When an O atom (bonded to 3 Ga; 2.55 Å from the defect) at an O vacancy holding two H (charge 0; as two H on metals; the missing O was bonded to 3 Ga; nearest metals Ga at 1.6 Å, Ga at 2.2 Å, Ga at 3.1 Å, Zn at 3.2 Å and Ga at 3.3 Å) in amorphous Ga-Zn oxide (Ga:Zn = 2:1) is calculated with LAK on r2SCAN geometries (remark: such values missed their lab check; a learned potential made the glass), the oxygen-17 quadrupolar coupling C_Q is 4.72 MHz.
We ran LAK on r2SCAN geometries on a Ga atom (bonded to 4 O at 1.80 to 1.93 Å) in amorphous Ga2O3 (defect-free, quenched sample 2) (remark: such values missed their lab check; a learned potential made the glass) and found that its ⁷¹Ga quadrupolar coupling constant C_Q is 19.6 MHz.
When gaseous SnF (name: tin monofluoride) is calculated with ωB97M-V without VV10//ωB97X-D3(BJ) (remark: not checked against measurements), the static isotropic electronic polarizability α_iso is 7.00 Å^3.
We ran r2SCAN on one B atom captured by the Si monovacancy in NiSi (nickel monosilicide) (Pnma, no. 62) (B with 6 Ni and 2 Si neighbors) and found that its B Bader charge is -0.13 e and its boron atomic volume V from Bader partitioning is 9.2 Å^3.